| crystal | symmetry | method | result |
|---|---|---|---|
| ferric titanate | Pm | r²SCAN+U | stabilization energy of the most stable spin configuration found, collinear or not, relative to the trial's own configuration 17.0 meV per magnetic atom; energy gain of noncollinear order at fixed geometry 14.6 meV per magnetic atom; angle between moments on the nearest non-collinearly aligned neighbours 90 deg; noncollinear (NCL) energy gain ΔE vs. the lowest collinear (CL) state 17.0 meV per magnetic atom; noncoplanar stabilization energy relative to the most stable coplanar or collinear spin configuration 0.0 meV per magnetic atom; ΔE = E(FM) − E(lowest order, noncollinear included) 227 meV per magnetic atom |
| Cu4O8V3 | R3 | r²SCAN+U | stabilization energy of the most stable spin configuration found, collinear or not, relative to the trial's own configuration 0.0 meV per magnetic atom; energy gain of noncollinear order at fixed geometry 0.0 meV per magnetic atom; noncollinear (NCL) energy gain ΔE vs. the lowest collinear (CL) state 0.0 meV per magnetic atom; noncoplanar stabilization energy relative to the most stable coplanar or collinear spin configuration 0.0 meV per magnetic atom; ΔE = E(FM) − E(lowest order, noncollinear included) 0.0 meV per magnetic atom; magnetisation with non-collinear order allowed 0.21 T |